DFT results

According to DFT (r2SCAN), WV [#227] has an electronic DOS in a window of about ±0.4 eV centered on the Fermi energy of 0.949 states/eV per atom.

According to WC, Y2AlCo2Ir [C2/m] has an electronic DOS in a window of about ±0.4 eV centered on the Fermi energy of 1.049 states/eV per atom.

At the WC level, Ga2PdY [#63] shows an electronic DOS in a window of about ±0.4 eV centered on the Fermi energy of 0.428 states/eV per atom.

According to DFT-LDA, substitutional arsenic on the aluminum site in aluminum diboride [#191] (1 in 18) has an electronic DOS in a window of about ±0.4 eV centered on the Fermi energy of 0.117 states/eV per atom.

According to DFT (PBEsol), AlTi2O5 [#63] has an electronic DOS in a window of about ±0.4 eV centered on the Fermi energy of 0.419 states/eV per atom, a VRH shear modulus G of 80.76 GPa, an aggregate Young's modulus Y (VRH) of 212.2 GPa, a Poisson's ratio νH in the Hill approximation of 0.314, a longitudinal wave speed cL in a polycrystal of 8.705 km s⁻¹ and a transverse elastic wave velocity in the polycrystal of 4.535 km s⁻¹.

According to hybrid DFT (HSE06), substitutional silver on the molybdenum site in A15 AlMo3 (1 in 24) has an electronic DOS in a window of about ±0.4 eV centered on the Fermi energy of 0.420 states/eV per atom.

At the DFT (PBEsol) level, a neutral niobium vacancy in GaZn2Nb [#123] (32-atom cell) shows an electronic DOS in a window of about ±0.4 eV centered on the Fermi energy of 0.236 states/eV per atom.

According to DFT (r2SCAN), substitutional manganese on the vanadium site (8-fold site) in W4V5 [#139] (1 in 15) has an electronic DOS in a window of about ±0.4 eV centered on the Fermi energy of 0.932 states/eV per atom.

At the DFT (r2SCAN) level, a neutral gold-on-bismuth antisite in BiAu2In [#59] (32-atom cell) shows an electronic DOS in a window of about ±0.4 eV centered on the Fermi energy of 0.375 states/eV per atom.

At the DFT (PBEsol) level, a neutral palladium vacancy (site 1 of 4) in AuPd8Ca3 [#8] (36-atom cell) shows an electronic DOS in a window of about ±0.4 eV centered on the Fermi energy of 0.574 states/eV per atom.

At the TM level, substitutional silver on the magnesium site in Cu2MgSrSi2 [#164] (1 in 4) shows an electronic DOS in a window of about ±0.4 eV centered on the Fermi energy of 0.408 states/eV per atom.

At the DFT (r2SCAN) level, substitutional gold on the zinc site in Zn2Pt2La [#139] (1 in 10) shows an electronic DOS in a window of about ±0.4 eV centered on the Fermi energy of 0.426 states/eV per atom.

According to DFT (PBEsol), L10 FeNi [#123] has an electronic DOS in a window of about ±0.4 eV centered on the Fermi energy of 0.821 states/eV per atom, a spin polarization around the Fermi energy of -26.44 % and a largest atomic spin magnetic moment of 2.561 μB. In experiments on Fe0.5Ni0.5 (alloy, Fm-3m), the ordered moment is 2.6 μB (for Fe, neutron diffraction and magnetometry).

According to vdW-DF-cx, a neutral Au interstitial in LaYAuZn [P4mm] (32-atom cell) has an electronic DOS in a window of about ±0.4 eV centered on the Fermi energy of 0.834 states/eV per atom.

According to DFT (PBEsol), CoTiSi [#11] has an electronic DOS in a window of about ±0.4 eV centered on the Fermi energy of 0.746 states/eV per atom, a VRH shear modulus G of 76.17 GPa, an aggregate Young's modulus Y (VRH) of 202.3 GPa, a Poisson's ratio νH in the Hill approximation of 0.328, a longitudinal wave speed cL in a polycrystal of 7.093 km s⁻¹ and a transverse elastic wave velocity in the polycrystal of 3.591 km s⁻¹.

At the TPSS level, VCaB4 [#191] shows an electronic DOS in a window of about ±0.4 eV centered on the Fermi energy of 0.335 states/eV per atom.

According to DFT (PBEsol), MnSc3Mg2S8 [#166] has an electronic DOS in a window of about ±0.4 eV centered on the Fermi energy of 0.158 states/eV per atom, a spin polarization around the Fermi energy of 79.43 % and a largest atomic spin magnetic moment of 3.611 μB.

At the DFT-LDA level, a neutral H interstitial in Y2RhPt5 [Pbam] (32-atom cell) shows an electronic DOS in a window of about ±0.4 eV centered on the Fermi energy of 0.747 states/eV per atom.

According to r2SCAN+SOC, substitutional tantalum on the zirconium site in Ir2Zr [#141] (1 in 8) has an electronic DOS in a window of about ±0.4 eV centered on the Fermi energy of 0.560 states/eV per atom.

According to DFT (r2SCAN), a neutral bismuth-on-iodine antisite in Bi2PrO4I [#123] (32-atom cell) has an electronic DOS in a window of about ±0.4 eV centered on the Fermi energy of 0.435 states/eV per atom, a spin polarization around the Fermi energy of 77.84 %, a net magnetic moment of the simulation cell (spin only) of 6.731 μB and a largest atomic spin magnetic moment of 1.746 μB.

According to hybrid DFT (HSE06), substitutional phosphorus on the arsenic site (4-fold site) in Rh4MgCa2As3 [#115] (1 in 12) has an electronic DOS in a window of about ±0.4 eV centered on the Fermi energy of 0.277 states/eV per atom.

According to SCAN+rVV10, a neutral Mg-on-Ba antisite in Ba2Mg3Al [R-3m] (24-atom cell) has an electronic DOS in a window of about ±0.4 eV centered on the Fermi energy of 0.719 states/eV per atom.

According to PBEsol+D3(BJ), Al3Ga4Ba [#123] has an electronic DOS in a window of about ±0.4 eV centered on the Fermi energy of 0.288 states/eV per atom, a VRH shear modulus G of 39.19 GPa, an aggregate Young's modulus Y (VRH) of 97.83 GPa, an elastic modulus C11 of 108.8 GPa, an elastic modulus C12 of 44.13 GPa and an elastic modulus C13 of 35.08 GPa.

According to DFT-LDA, a neutral copper vacancy in SnCu4Ag [#216] (24-atom cell) has an electronic DOS in a window of about ±0.4 eV centered on the Fermi energy of 0.383 states/eV per atom.